r2SCAN on HSE06 geometries gives a cobalt substitutional on lanthanum in A-type La2O3 (charge +2, spin 3, about Cs symmetry, nucleus: La with 7 O at 2.32 to 2.77 Å, 3.38 Å from the atom with the most spin, mean of 2 alike) (remark: hardly checked against measurements for such a metal; a lower, rearranged state exists; the isotropic part lacks core polarization) an isotropic hyperfine constant a_iso of ¹³⁹La of 5.53 MHz and a ¹³⁹La dipolar hyperfine term A_dip (A∥ = A_iso + 2A_dip) of 1.88 MHz.